Simulation summary

monoclinic C13H13N (P2_1) by r²SCAN + SOC → valence spin splitting 0.00 meV, conduction spin splitting 0.00 meV
C15H10Br4N2 (P-1) by r²SCAN + SOC → valence spin splitting 0.00 meV, valence spin splitting coefficient α 0.00 eV Å, conduction spin splitting 0.00 meV, conduction spin splitting coefficient α 0.00 eV Å
hexagonal Fr1 Lu1 O2 (P6_3/mmc) by r²SCAN + SOC → valence spin splitting 0.00 meV, valence spin splitting coefficient α 0.00 eV Å, conduction spin splitting 0.00 meV, conduction spin splitting coefficient α 0.00 eV Å
monoclinic H1 K5 O5 Si1 (C2/m) by r²SCAN + SOC → valence spin splitting 0.00 meV, valence spin splitting coefficient α 0.00 eV Å, conduction spin splitting 0.00 meV, conduction spin splitting coefficient α 0.00 eV Å
triclinic Ba3 Ca2 O12 Sr1 W2 (P1) by r²SCAN + SOC → valence spin splitting 1 meV, conduction spin splitting 0.00 meV
triclinic Lu4 O12 Zr3 (P1) by r²SCAN + SOC → valence spin splitting 34 meV, conduction spin splitting 4 meV
trigonal Hf1 O6 Pt2 (P-31m) by r²SCAN + SOC → valence spin splitting 0.00 meV, valence spin splitting coefficient α 0.00 eV Å, conduction spin splitting 0.00 meV, conduction spin splitting coefficient α 0.00 eV Å
trigonal Ca1 Cl6 La1 Na1 (P-31c) by r²SCAN + SOC → valence spin splitting 0.00 meV, valence spin splitting coefficient α 0.00 eV Å, conduction spin splitting 0.00 meV, conduction spin splitting coefficient α 0.00 eV Å
cubic Ba2 O6 Po1 Ti1 (Fm-3m) by r²SCAN + SOC → valence spin splitting 0.00 meV, valence spin splitting coefficient α 0.00 eV Å, conduction spin splitting 0.00 meV, conduction spin splitting coefficient α 0.00 eV Å
monoclinic Ag2 Cd1 S3 Si1 Te1 (Cm) by r²SCAN + SOC → valence spin splitting 12 meV, conduction spin splitting 4 meV, conduction spin splitting coefficient α 0.29 eV Å
monoclinic K(UO2)2(C2O4)2(OH)·2H2O (P2_1/m) by r²SCAN + SOC → valence spin splitting 0.00 meV, valence spin splitting coefficient α 0.00 eV Å, conduction spin splitting 0.00 meV, conduction spin splitting coefficient α 0.00 eV Å
triclinic C24H10Br2F8N4 (P-1) by r²SCAN + SOC → valence spin splitting 0.00 meV, valence spin splitting coefficient α 0.00 eV Å, conduction spin splitting 0.00 meV, conduction spin splitting coefficient α 0.00 eV Å